First-principles data

According to scalar-relativistic MP2, the Ar + Sc system (two neutral atoms in free space) (lowest electronic state found, relative to the separated-atom limit) (remark: not checked against measurements) has an energy relative to the separated atoms at R = 1.8 Å of 5.354 eV, an energy relative to the separated atoms at R = 2 Å of 2.628 eV, an energy relative to the separated atoms at R = 2.2 Å of 1.347 eV, an energy relative to the separated atoms at R = 2.4 Å of 0.755 eV, an energy relative to the separated atoms at R = 2.6 Å of 0.468 eV and an energy relative to the separated atoms at R = 2.8 Å of 0.307 eV. At the scalar-relativistic r2SCAN level, the Te + Cs system (two neutral atoms in free space) (lowest electronic state found, relative to the separated-atom limit) (remark: not checked against measurements) shows an energy relative to the separated atoms at R = 0.8 Å of 803.5 eV, an energy relative to the separated atoms at R = 0.9 Å of 517.9 eV, an energy relative to the separated atoms at R = 1 Å of 338.7 eV, an energy relative to the separated atoms at R = 1.1 Å of 228.1 eV, an energy relative to the separated atoms at R = 1.2 Å of 157.6 eV and an energy relative to the separated atoms at R = 1.3 Å of 110.9 eV. At the scalar-relativistic ωB97M-V level, an isolated pair of neutral Co and Pt atoms (lowest electronic state found, relative to the separate atoms) (remark: not checked against measurements; lacks spin-orbit coupling, which matters here) shows an energy relative to the separated atoms at R = 1.6 Å of 6.434 eV, an energy relative to the separated atoms at R = 1.8 Å of 0.681 eV and an energy relative to the separated atoms at R = 2 Å of -1.637 eV. According to scalar-relativistic CCSD(T), an isolated pair of neutral Mn and Sn atoms (lowest electronic state found, relative to the separate atoms) (remark: not checked against measurements) has an energy relative to the separated atoms at R = 0.8 Å of 377.9 eV, an energy relative to the separated atoms at R = 1 Å of 162.3 eV, an energy relative to the separated atoms at R = 1.1 Å of 107.7 eV, an energy relative to the separated atoms at R = 1.3 Å of 46.97 eV, an energy relative to the separated atoms at R = 1.4 Å of 31.17 eV and an energy relative to the separated atoms at R = 1.5 Å of 20.45 eV. At the scalar-relativistic MP2 level, the Tc + Cs system (two neutral atoms in free space) (lowest electronic state found, relative to the separated-atom limit) (remark: not checked against measurements) shows an energy relative to the separated atoms at R = 0.35 Å of 8874.4 eV, an energy relative to the separated atoms at R = 0.4 Å of 6126.1 eV, an energy relative to the separated atoms at R = 0.45 Å of 4423.7 eV, an energy relative to the separated atoms at R = 0.5 Å of 3288.4 eV, an energy relative to the separated atoms at R = 0.6 Å of 1878.9 eV and an energy relative to the separated atoms at R = 0.7 Å of 1088.6 eV. According to scalar-relativistic CCSD(T), the Br + Zr system (two neutral atoms in free space) (lowest electronic state found, relative to the separated-atom limit) (remark: not checked against measurements) has an energy relative to the separated atoms at R = 0.4 Å of 4128.6 eV, an energy relative to the separated atoms at R = 0.45 Å of 2992.9 eV, an energy relative to the separated atoms at R = 0.5 Å of 2203.2 eV, an energy relative to the separated atoms at R = 0.6 Å of 1171.9 eV, an energy relative to the separated atoms at R = 0.7 Å of 678.3 eV and an energy relative to the separated atoms at R = 0.8 Å of 422.3 eV. At the scalar-relativistic r2SCAN level, the Sr + Ag system (two neutral atoms in free space) (lowest electronic state found, relative to the separated-atom limit) (remark: not checked against measurements) shows an energy relative to the separated atoms at R = 2.2 Å of 0.298 eV, an energy relative to the separated atoms at R = 2.4 Å of -0.735 eV and an energy relative to the separated atoms at R = 2.6 Å of -1.235 eV. At the scalar-relativistic r2SCAN level, the W + Au system (two neutral atoms in free space) (lowest electronic state found, relative to the separated-atom limit) (remark: not checked against measurements) shows an energy relative to the separated atoms at R = 1 Å of 311.3 eV. At the scalar-relativistic ωB97M-V level, the In + Pt system (two neutral atoms in free space) (lowest electronic state found, relative to the separated-atom limit) (remark: not checked against measurements; lacks spin-orbit coupling, which matters here) shows an energy relative to the separated atoms at R = 1.1 Å of 195.9 eV, an energy relative to the separated atoms at R = 1.2 Å of 126.8 eV, an energy relative to the separated atoms at R = 1.3 Å of 82.35 eV, an energy relative to the separated atoms at R = 1.4 Å of 52.82 eV, an energy relative to the separated atoms at R = 1.5 Å of 33.05 eV and an energy relative to the separated atoms at R = 1.6 Å of 20.04 eV. At the scalar-relativistic MP2 level, the Ag + I system (two neutral atoms in free space) (lowest electronic state found, relative to the separated-atom limit) (remark: not checked against measurements) shows an energy relative to the separated atoms at R = 1.6 Å of 17.16 eV, an energy relative to the separated atoms at R = 1.8 Å of 5.204 eV, an energy relative to the separated atoms at R = 2 Å of 0.039 eV, an energy relative to the separated atoms at R = 2.2 Å of -2.051 eV and an energy relative to the separated atoms at R = 2.4 Å of -2.716 eV. According to scalar-relativistic PBE0, an isolated pair of neutral Sb atoms (lowest electronic state found, relative to the separate atoms) (remark: not checked against measurements) has an energy relative to the separated atoms at R = 0.8 Å of 746.5 eV, an energy relative to the separated atoms at R = 0.9 Å of 476.6 eV, an energy relative to the separated atoms at R = 1 Å of 302.0 eV, an energy relative to the separated atoms at R = 1.1 Å of 192.7 eV, an energy relative to the separated atoms at R = 1.2 Å of 124.6 eV and an energy relative to the separated atoms at R = 1.3 Å of 81.72 eV. According to scalar-relativistic LDA, the Na + Si system (two neutral atoms in free space) (lowest electronic state found, relative to the separated-atom limit) (remark: not checked against measurements) has an energy relative to the separated atoms at R = 0.35 Å of 1017.9 eV, an energy relative to the separated atoms at R = 0.4 Å of 734.6 eV, an energy relative to the separated atoms at R = 0.45 Å of 552.5 eV, an energy relative to the separated atoms at R = 0.5 Å of 431.9 eV, an energy relative to the separated atoms at R = 0.6 Å of 269.8 eV and an energy relative to the separated atoms at R = 0.7 Å of 156.5 eV. According to scalar-relativistic ωB97M-V, an isolated pair of neutral Ge and Xe atoms (lowest electronic state found, relative to the separate atoms) (remark: not checked against measurements) has an energy relative to the separated atoms at R = 1.3 Å of 63.25 eV, an energy relative to the separated atoms at R = 1.4 Å of 44.07 eV, an energy relative to the separated atoms at R = 1.5 Å of 30.74 eV, an energy relative to the separated atoms at R = 1.6 Å of 21.42 eV, an energy relative to the separated atoms at R = 1.8 Å of 10.33 eV and an energy relative to the separated atoms at R = 2 Å of 4.892 eV. At the scalar-relativistic MP2 level, the Ti + Cs system (two neutral atoms in free space) (lowest electronic state found, relative to the separated-atom limit) (remark: not checked against measurements) shows an energy relative to the separated atoms at R = 0.4 Å of 3687.7 eV, an energy relative to the separated atoms at R = 0.45 Å of 2689.0 eV, an energy relative to the separated atoms at R = 0.5 Å of 1977.5 eV, an energy relative to the separated atoms at R = 0.6 Å of 1090.3 eV, an energy relative to the separated atoms at R = 0.7 Å of 648.1 eV and an energy relative to the separated atoms at R = 0.8 Å of 412.9 eV. According to scalar-relativistic MP2, an isolated pair of neutral Co and Ni atoms (lowest electronic state found, relative to the separate atoms) (remark: not checked against measurements; far from CCSD(T), as second order isn't enough) has an energy relative to the separated atoms at R = 1.2 Å of 21.74 eV. According to scalar-relativistic ωB97M-V, the In + Hf system (two neutral atoms in free space) (lowest electronic state found, relative to the separated-atom limit) (remark: not checked against measurements; lacks spin-orbit coupling, which matters here) has an energy relative to the separated atoms at R = 1.8 Å of 10.36 eV, an energy relative to the separated atoms at R = 2 Å of 4.152 eV, an energy relative to the separated atoms at R = 2.2 Å of 1.184 eV, an energy relative to the separated atoms at R = 2.4 Å of -0.319 eV and an energy relative to the separated atoms at R = 2.6 Å of -0.993 eV. According to scalar-relativistic MP2, an isolated pair of neutral F and Lu atoms (lowest electronic state found, relative to the separate atoms) (remark: not checked against measurements) has an energy relative to the separated atoms at R = 0.2 Å of 10041.2 eV, an energy relative to the separated atoms at R = 0.25 Å of 6131.8 eV, an energy relative to the separated atoms at R = 0.3 Å of 3971.2 eV, an energy relative to the separated atoms at R = 0.35 Å of 2640.0 eV, an energy relative to the separated atoms at R = 0.4 Å of 1807.5 eV and an energy relative to the separated atoms at R = 0.45 Å of 1276.5 eV. According to scalar-relativistic ωB97M-V, the O + Tc system (two neutral atoms in free space) (lowest electronic state found, relative to the separated-atom limit) (remark: not checked against measurements) has an energy relative to the separated atoms at R = 1 Å of 32.20 eV, an energy relative to the separated atoms at R = 1.1 Å of 15.64 eV, an energy relative to the separated atoms at R = 1.2 Å of 5.931 eV, an energy relative to the separated atoms at R = 1.3 Å of 0.333 eV, an energy relative to the separated atoms at R = 1.4 Å of -2.656 eV and an energy relative to the separated atoms at R = 1.5 Å of -3.972 eV. At the scalar-relativistic CCSD(T) level, the Sc + As system (two neutral atoms in free space) (lowest electronic state found, relative to the separated-atom limit) (remark: not checked against measurements) shows an energy relative to the separated atoms at R = 0.6 Å of 678.5 eV, an energy relative to the separated atoms at R = 0.7 Å of 410.9 eV, an energy relative to the separated atoms at R = 0.8 Å of 263.5 eV, an energy relative to the separated atoms at R = 0.9 Å of 171.9 eV, an energy relative to the separated atoms at R = 1 Å of 112.0 eV and an energy relative to the separated atoms at R = 1.1 Å of 72.83 eV. At the scalar-relativistic CCSD(T) level, the Mg + As system (two neutral atoms in free space) (lowest electronic state found, relative to the separated-atom limit) (remark: not checked against measurements) shows an energy relative to the separated atoms at R = 1.2 Å of 30.76 eV, an energy relative to the separated atoms at R = 1.3 Å of 21.80 eV, an energy relative to the separated atoms at R = 1.4 Å of 15.58 eV, an energy relative to the separated atoms at R = 1.5 Å of 11.16 eV, an energy relative to the separated atoms at R = 1.6 Å of 7.568 eV and an energy relative to the separated atoms at R = 1.8 Å of 3.103 eV. At the scalar-relativistic Hartree-Fock level, the Cr + Ba system (two neutral atoms in free space) (lowest electronic state found, relative to the separated-atom limit) (remark: not checked against measurements) shows an energy relative to the separated atoms at R = 2.2 Å of 3.404 eV, an energy relative to the separated atoms at R = 2.4 Å of 2.039 eV, an energy relative to the separated atoms at R = 2.6 Å of 1.247 eV and an energy relative to the separated atoms at R = 2.8 Å of 0.777 eV. At the scalar-relativistic r2SCAN level, an isolated pair of neutral P and Tc atoms (lowest electronic state found, relative to the separate atoms) (remark: not checked against measurements) shows an energy relative to the separated atoms at R = 0.2 Å of 11592.2 eV, an energy relative to the separated atoms at R = 0.25 Å of 7097.2 eV, an energy relative to the separated atoms at R = 0.3 Å of 4656.3 eV, an energy relative to the separated atoms at R = 0.35 Å of 3239.9 eV, an energy relative to the separated atoms at R = 0.4 Å of 2313.4 eV and an energy relative to the separated atoms at R = 0.45 Å of 1651.1 eV. According to scalar-relativistic CCSD(T), the Sb + Xe system (two neutral atoms in free space) (lowest electronic state found, relative to the separated-atom limit) (remark: not checked against measurements) has an energy relative to the separated atoms at R = 0.8 Å of 797.7 eV, an energy relative to the separated atoms at R = 0.9 Å of 510.5 eV, an energy relative to the separated atoms at R = 1 Å of 329.5 eV, an energy relative to the separated atoms at R = 1.1 Å of 217.7 eV, an energy relative to the separated atoms at R = 1.2 Å of 147.9 eV and an energy relative to the separated atoms at R = 1.3 Å of 102.9 eV. At the scalar-relativistic LDA level, the H + Si system (two neutral atoms in free space) (lowest electronic state found, relative to the separated-atom limit) (remark: not checked against measurements) shows an energy relative to the separated atoms at R = 0.6 Å of 34.28 eV, an energy relative to the separated atoms at R = 0.7 Å of 20.24 eV, an energy relative to the separated atoms at R = 0.8 Å of 11.16 eV, an energy relative to the separated atoms at R = 0.9 Å of 5.331 eV, an energy relative to the separated atoms at R = 1 Å of 1.633 eV and an energy relative to the separated atoms at R = 1.1 Å of -0.679 eV. According to scalar-relativistic r2SCAN, the Kr + Cs system (two neutral atoms in free space) (lowest electronic state found, relative to the separated-atom limit) (remark: not checked against measurements) has an energy relative to the separated atoms at R = 2.2 Å of 6.162 eV, an energy relative to the separated atoms at R = 2.4 Å of 3.320 eV, an energy relative to the separated atoms at R = 2.6 Å of 1.759 eV, an energy relative to the separated atoms at R = 2.8 Å of 0.915 eV, an energy relative to the separated atoms at R = 3 Å of 0.469 eV and an energy relative to the separated atoms at R = 3.25 Å of 0.201 eV. At the scalar-relativistic Hartree-Fock level, the O + La system (two neutral atoms in free space) (lowest electronic state found, relative to the separated-atom limit) (remark: not checked against measurements) shows an energy relative to the separated atoms at R = 0.2 Å of 8139.8 eV, an energy relative to the separated atoms at R = 0.25 Å of 5003.8 eV, an energy relative to the separated atoms at R = 0.3 Å of 3307.3 eV, an energy relative to the separated atoms at R = 0.4 Å of 1640.8 eV, an energy relative to the separated atoms at R = 0.45 Å of 1185.1 eV and an energy relative to the separated atoms at R = 0.5 Å of 870.7 eV. At the scalar-relativistic r2SCAN level, the Ti + Xe system (two neutral atoms in free space) (lowest electronic state found, relative to the separated-atom limit) (remark: not checked against measurements; r2SCAN's free Ti atom has a configuration that isn't the lowest in CCSD(T)) shows an energy relative to the separated atoms at R = 1 Å of 187.0 eV, an energy relative to the separated atoms at R = 1.1 Å of 126.1 eV, an energy relative to the separated atoms at R = 1.2 Å of 85.70 eV, an energy relative to the separated atoms at R = 1.3 Å of 60.01 eV, an energy relative to the separated atoms at R = 1.4 Å of 42.18 eV and an energy relative to the separated atoms at R = 1.5 Å of 29.82 eV. At the scalar-relativistic LDA level, the V + Hg system (two neutral atoms in free space) (lowest electronic state found, relative to the separated-atom limit) (remark: not checked against measurements) shows an energy relative to the separated atoms at R = 2.2 Å of 0.120 eV, an energy relative to the separated atoms at R = 2.4 Å of -0.487 eV and an energy relative to the separated atoms at R = 2.6 Å of -0.660 eV. According to scalar-relativistic ωB97M-V, the Tc + Os system (two neutral atoms in free space) (lowest electronic state found, relative to the separated-atom limit) (remark: not checked against measurements; lacks spin-orbit coupling, which matters here) has an energy relative to the separated atoms at R = 1.1 Å of 136.9 eV, an energy relative to the separated atoms at R = 1.2 Å of 80.67 eV, an energy relative to the separated atoms at R = 1.3 Å of 46.30 eV, an energy relative to the separated atoms at R = 1.4 Å of 25.37 eV, an energy relative to the separated atoms at R = 1.5 Å of 12.84 eV and an energy relative to the separated atoms at R = 1.6 Å of 5.527 eV. According to scalar-relativistic LDA, an isolated pair of neutral Se and Re atoms (lowest electronic state found, relative to the separate atoms) (remark: not checked against measurements) has an energy relative to the separated atoms at R = 0.8 Å of 511.7 eV and an energy relative to the separated atoms at R = 0.9 Å of 313.0 eV. At the scalar-relativistic Hartree-Fock level, the Sb + Tl system (two neutral atoms in free space) (lowest electronic state found, relative to the separated-atom limit) (remark: not checked against measurements; lacks spin-orbit coupling, which matters here) shows an energy relative to the separated atoms at R = 1.2 Å of 150.4 eV, an energy relative to the separated atoms at R = 1.3 Å of 97.85 eV, an energy relative to the separated atoms at R = 1.4 Å of 64.38 eV, an energy relative to the separated atoms at R = 1.5 Å of 42.79 eV, an energy relative to the separated atoms at R = 1.6 Å of 28.69 eV and an energy relative to the separated atoms at R = 1.8 Å of 13.18 eV. At the scalar-relativistic MP2 level, the Br + Pt system (two neutral atoms in free space) (lowest electronic state found, relative to the separated-atom limit) (remark: not checked against measurements) shows an energy relative to the separated atoms at R = 0.5 Å of 3221.2 eV, an energy relative to the separated atoms at R = 0.6 Å of 1693.7 eV, an energy relative to the separated atoms at R = 0.7 Å of 964.5 eV, an energy relative to the separated atoms at R = 0.8 Å of 580.4 eV, an energy relative to the separated atoms at R = 0.9 Å of 356.5 eV and an energy relative to the separated atoms at R = 1 Å of 220.2 eV.